Calculated properties

amorphous In-Ga-Zn oxide (In:Ga:Zn = 1:3:2), O atom (neighbours Ga at 1.88 Å (which has 4 O), Ga at 1.91 Å (4 O), Ga at 1.96 Å (5 O)), defect-free, quenched sample 4, 1 eV broadening, energy scale calibrated to ZnO's measured peak; r²SCAN with half a core hole (remark: not checked against measurements; a learned potential made the glass); oxygen K-edge photoabsorption cross section at peak 1 of 2: 1.52 Mb; cross section at the 2nd of 2 maxima in the O K-edge NEXAFS: 0.48 Mb
CH3C(CH2)NCCH2 on Si-terminated CoSi2(111); RPBE//rev-vdW-DF2 (remark: the same calculation in rev-vdW-DF2 missed its lab check on binding energies); harmonic Gibbs free energy of adsorption at 10 Pa and 200 °C: 0.32 eV; harmonic Gibbs free energy of adsorption at 10 Pa and 300 °C: 0.62 eV; harmonic Gibbs free energy of adsorption at 10 Pa and 400 °C: 0.93 eV
amorphous mixed oxide of indium, gallium and zinc in the atomic proportions 5:1:3, In atom (bonded to 5 O; 4.00 Å from the defect) at an O vacancy holding one H (charge +1; as H on metal; the missing O was bonded to 2 In and 2 Zn; nearest metals Zn at 1.7 Å, In at 2.5 Å, In at 2.7 Å, Zn at 2.8 Å and Ga at 3.1 Å); DFT (r2SCAN) (remark: such values missed their lab check, which had only other elements; a learned potential made the glass; includes a lasting rearrangement of the glass); quadrupole coupling constant C_Q of ¹¹⁵In: 119 MHz; EFG asymmetry parameter η: 0.75
an intermediate of the gas-phase ligand exchange MoF6 + Al(CH3)2Cl → MoClF5 + Al(CH3)2F, singlet, with both the old and the new bonds; ωB97X-D3(BJ); ΔS with respect to the free reactants at 298 K and 1 bar: -173.0 J/(mol K); total Hirshfeld charge of the reactant 1 fragment: -0.01 e
reaction Ir(C2H5)(CO)3* + H* → Ir(CO)3* + C2H6* on the Ir(111) surface; optB88-vdW//rev-vdW-DF2 (remark: the same calculation in rev-vdW-DF2 missed its lab check; a ligand is bound by another atom than usual; the barrier may be far too high, as the path may not begin at the reactant's lowest pose; only an estimate, as no saddle converged); activation energy relative to the separately adsorbed reactants: 1.11 eV
polar orthorhombic (Pca21) HfO2 with Ce on 12.5% of the cation sites, stress-free, one quasi-random Hf28Ce4O64 cell; r²SCAN+rVV10; mean Bader charge on Ce atoms: 2.41 e; mean Bader charge on Hf atoms: 2.73 e; mean Bader charge on O atoms: -1.35 e
c-Si, N_Si center, neutral, off-center N, 1 unpaired electron; DFT (PBEsol) (remark: from a small supercell, whose images affect the defect strongly); nitrogen–silicon separation (3 closest Si atoms neighbouring N or its initial position): 1.86 Å; N–Si distance (4th nearest Si among the neighbors of N and of its original site): 3.02 Å
the aqueous cleavage of the Si-N bond of Si(CH3)2(NH2)-NHSiH3 (a cluster model of SiCN) by H3PO4, 3 further explicit waters, etchant at 1 mol/L, associative path; PBE0-D3(BJ)/SMD//B3LYP-D4 (remark: this method missed its lab check; ωB97M-V's Si-N barriers are far below those from measured etch rates); ΔG‡ at 25 °C (maximum rise in G from the reactants or any prior minimum): 37.0 kJ/mol; base-10 logarithm of the per-bond Eyring rate in s⁻¹ at 25 °C and an etchant concentration of 1 mol L⁻¹: 6.3
gaseous [ZnBr2]2, name: zinc dibromide dimer; PBE0-D3(BJ)//ωB97X-D3(BJ) (remark: not checked against measurements); first adiabatic ionization energy: 10.02 eV; vertical electron affinity (VEA): 0.79 eV; EA (adiabatic, to the rearranged anion): 1.95 eV; VDE of the anion after isomerisation: 3.45 eV
W5Si3-type Si3V5; optB88-vdW//rev-vdW-DF2; E_form: -0.50 eV per atom; vs measured: formation enthalpy -395 kJ/mol
α-cristobalite SiO2(101) with 4.9 single Si-OH groups per nm², reaction O-WCl4* + H2O → O-WCl3(OH)* + HCl (co-reactant's ligand exchange; following O-H* + WCl5 → O-WCl4* + HCl; the grafted W is bonded to one O and one OH of the surface), surface cell area 1.63 nm²; rev-vdW-DF2//r²SCAN+rVV10 (remark: not checked against measurements); adsorption energy prior to reaction, negative for binding: -1.23 eV; overall reaction energy, from separated reactants to separated products: 0.18 eV; reaction energy at the most stable site found, from separated reactants to separated products: -0.15 eV; reaction energy from separated reactants to adsorbed products, before desorption: -0.20 eV; desorption energy of the gas-phase product: 0.38 eV
RuO(EtCp) adsorbed on Ru(10-15); r²SCAN+rVV10//rev-vdW-DF2 (remark: the same calculation in rev-vdW-DF2 missed its lab check); formation energy referenced to solid Ru and gas-phase CH4, H2O and H2: 4.89 eV
amorphous In-Ga-Zn oxide (In:Ga:Zn = 10:1:1), In atom (bonded to 5 O; 2.73 Å from the defect) at an O vacancy holding one H (charge +1; as H on metal; the missing O was bonded to 4 In; nearest metals In at 2.0 Å, In at 2.3 Å, In at 2.6 Å, In at 2.7 Å and Ga at 3.4 Å); DFT (r2SCAN) (remark: not checked against measurements; a learned potential made the glass; without the cell's charged background, about 0.2 eV higher per unit of positive charge; with the core hole its sign may differ); initial-state ΔBE(In 1s) vs. the In mean in the defect-free film: 0.30 eV; initial-state contribution to the In 1s binding energy shift, referenced to the same atom with no defect present: 0.25 eV
O4SiZr [I4_1/amd], K_i center, atoms exchanged with reservoirs of the pure elements; rev-vdW-DF2 with HSE06 band edges (remark: a lower state may be missing; not checked against measurements); formation energy (E_F = E_g/2): 4.31 eV; equilibrium charge state for a mid-gap Fermi level: 1 e
ZrO2 + 12.5 at.% Sc + 12.5 at.% Ta (cation basis), orthorhombic Pbca, antipolar, σ = 0, single SQS configuration, Zr24Sc4Ta4O64; HSE06 on r²SCAN+rVV10 geometries (remark: not checked against measurements); highest occupied level relative to that of the polar Pca2_1 phase, aligned at the anions: -0.09 eV; conduction band edge relative to that of the polar Pca21 phase, with levels aligned at the anions: -0.15 eV
m-HfO2, F_O–S_O center, +1 charge state, on the oxygen site with 3 hafnium neighbors between 2.04 and 2.14 Å; DFT (r2SCAN) (remark: such values missed their lab check, which had only other elements; the frozen core may make Hf's shifts 10 to 20% too large); initial-state shift in Hf 4f core-electron binding energy (ΔCEBE) from its perfect-crystal value, for a single atom 1.9 Å from the defect center: 0.34 eV; initial-state shift in Hf 4f core-electron binding energy (ΔCEBE) from its perfect-crystal value, for a single atom 2.6 Å from the defect center: 0.57 eV; initial-state shift in Hf 4f core-electron binding energy (ΔCEBE) from its perfect-crystal value, for a single atom 2.9 Å from the defect center: 0.47 eV; initial-state shift in Hf 4f core-electron binding energy (ΔCEBE) from its perfect-crystal value, for a single atom 3.0 Å from the defect center: 0.33 eV; initial-state shift in Hf 4f core-electron binding energy (ΔCEBE) from its perfect-crystal value, for a single atom 3.7 Å from the defect center: 0.14 eV